DFT results

| crystal | symmetry | theory | effective mass of electrons [m_0] |
|---|---|---|---|
| Zn2V4O9 | P-1 | r2SCAN+U | 6.60 |